Computed values

hexagonal tantalum disilicide, dilute solid solution of rhodium by r2SCAN => dissolution energy of rhodium -0.33 eV, enthalpy of solution of Rh at saturation 1.40 eV, lattice volume change per dissolved rhodium atom -3.7 Å^3, E_bind(Rh–vac) 0.74 eV